Computed values

With DFT (r2SCAN), we obtain for Ni4B3(311) (Pnma) (spin-unpolarized) a surface energy of 2.38 J/m².
Calculations on PbSiO4(332) (I4_1/amd) with DFT (r2SCAN) yield a surface energy of 0.93 J/m².
With DFT (r2SCAN), we obtain for Hf16AgC12S8(001) (P2/m) a surface energy of 0.05 J/m².
Calculations on Li2PtAl(331) (F-43m) with DFT (r2SCAN) yield a surface energy of 1.05 J/m².